Computed values

[r2SCAN + transition-state theory with a kT/h prefactor] SiO₂ on strained Si₀.₇₅Ge₀.₂₅(001), lattice-matched in-plane to Si, Si dangling bond (backed by two Si and one Ge, a centre of the Pb family) near the interface, 0.9 Å into the Si0.75Ge0.25 from interface 1, total charge 0, reaction: Si-H → bare Si + H in a nearby bond (remark: one path at one site in one model; more than one step, with one saddle converged; the same calculation in HSE06 missed its lab check): log10 of the zero-point-energy-corrected forward reaction frequency in Hz (s⁻¹) at 125 °C = -17.7, log10 of the zero-point-energy-corrected forward reaction frequency in Hz (s⁻¹) at 400 °C = -5.0
[r2SCAN + transition-state theory with a kT/h prefactor] regular Hf-O bond near the interface of HfO2/nitrided SiO2 on Si(001), 1.1 Å into the amorphous SiO2 from interface 2, the first interface of SiO2 with HfO2, total charge 0, reaction: Hf-O + H2O → Hf-OH + H-O (remark: one path at one site in one model; no saddle lies above both ends; not checked against measurements): log10 of the zero-point-energy-corrected forward reaction frequency in Hz (s⁻¹) at 125 °C = -13.9, log10 of the zero-point-energy-corrected forward reaction frequency in Hz (s⁻¹) at 400 °C = -2.7
[r2SCAN+rVV10 + transition-state theory with a kT/h prefactor] Si dangling bond bonded to two C atoms and one N atom near the interface between nitrided SiO2 and 4H-SiC(11-20), 0.6 Å into the 4H-SiC from interface 1, total charge 0, reaction: Si-H + H2O → Si-OH + H2 (remark: one path at one site in one model; not checked against measurements): log10 of the zero-point-energy-corrected forward reaction frequency in Hz (s⁻¹) at 125 °C = 1.7, log10 of the zero-point-energy-corrected forward reaction frequency in Hz (s⁻¹) at 400 °C = 6.5, log10(k_rev/s⁻¹) with zero-point energy correction at 125 °C = -5.5, log10(k_rev/s⁻¹) with zero-point energy correction at 400 °C = 2.2
[RPBE + transition-state theory with a kT/h prefactor] a regular Al-O bond near the interface of amorphous Al2O3 on amorphous InGa3Zn2O8, 0.8 Å into the amorphous Al2O3 from interface 2, total charge 0, reaction: Al-O + H2 → Al-H + H-O (remark: one path at one site in one model; not checked against measurements): log10 of the zero-point-energy-corrected forward reaction frequency in Hz (s⁻¹) at 125 °C = 10.2, log10 of the zero-point-energy-corrected forward reaction frequency in Hz (s⁻¹) at 400 °C = 11.5
[r2SCAN+rVV10 + transition-state theory with a kT/h prefactor] missing O atom near the interface of amorphous SiO₂ with amorphous InGaZnO₄, 0.3 Å into the amorphous SiO2 from interface 1, total charge 0, reaction: the O vacancy + H2 → 2 H on its cations (remark: one path at one site in one model; may include a change elsewhere in the stack; not checked against measurements): log10 of the zero-point-energy-corrected forward reaction frequency in Hz (s⁻¹) at 125 °C = -3.3, log10 of the zero-point-energy-corrected forward reaction frequency in Hz (s⁻¹) at 400 °C = 3.5, log10(k_rev/s⁻¹) with zero-point energy correction at 125 °C = -14.1, log10(k_rev/s⁻¹) with zero-point energy correction at 400 °C = -2.9
[r2SCAN + transition-state theory with a kT/h prefactor] near-interface regular Hf–O bond, a-HfO₂ on a-In₂O₃, 1.5 Å into the amorphous HfO2 from interface 2, total charge 0, reaction: Hf-O + H2O → Hf-OH + H-O (remark: one path at one site in one model; the bonds that change differ from those named; not checked against measurements): log10 of the zero-point-energy-corrected forward reaction frequency in Hz (s⁻¹) at 125 °C = 3.1, log10 of the zero-point-energy-corrected forward reaction frequency in Hz (s⁻¹) at 400 °C = 7.3, log10(k_rev/s⁻¹) with zero-point energy correction at 125 °C = 8.8, log10(k_rev/s⁻¹) with zero-point energy correction at 400 °C = 10.7
[r2SCAN + transition-state theory with a kT/h prefactor] defect-free O site near the all-amorphous interface of Al₂O₃ on InGaZnO₄, 2.4 Å into the amorphous InGaZnO4 from interface 1, total charge +1, reaction: O-H → H on another O, sought towards the channel's middle (remark: one path at one site in one model; may include a change elsewhere in the stack; an end point may not be fully relaxed; not checked against measurements): log10 of the zero-point-energy-corrected forward reaction frequency in Hz (s⁻¹) at 125 °C = 10.9, log10 of the zero-point-energy-corrected forward reaction frequency in Hz (s⁻¹) at 400 °C = 12.0
[r2SCAN+rVV10 + transition-state theory with a kT/h prefactor] regular Al-O bond near the interface of Al2O3 on Ge(001), 0.9 Å into the amorphous Al2O3 from interface 1, the upper (001) face of Ge against Al2O3, total charge 0, reaction: Al-O + H2 → Al-H + H-O (remark: one path at one site in one model; not checked against measurements): log10 of the zero-point-energy-corrected forward reaction frequency in Hz (s⁻¹) at 125 °C = -17.1, log10 of the zero-point-energy-corrected forward reaction frequency in Hz (s⁻¹) at 400 °C = -4.6